Calculated properties

Task: estimate the PBE result for the (112̄0) facet of CuPt-ordered In₀.₅Al₀.₅P [R3m] (6.1 Å slab).
Answer: CBM depth below vacuum 4.78 eV

Q: What does PBEsol give for the (100) facet of MoP₂ [C2/m] (11.1 Å slab)?
A: The ⟨dNN⟩ is 2.394 angstrom, the film thickness (nucleus to nucleus) is 9.294 angstrom and the shortest nearest-neighbor distance is 2.237 angstrom.

Task: estimate the PET-OMat-S+D3(BJ) (machine-learned potential) result for the point defect Cl_Se in a sheet of ordered InSe₀.₅S₀.₅ (1-in-9 replacement).
Answer: substitution energy E_sub -0.65 eV

Q: What does LDA give for the (110) surface of TiZrCN [P4/mmm] (9.0 Å film)?
A: The workfunction is 3.54 eV.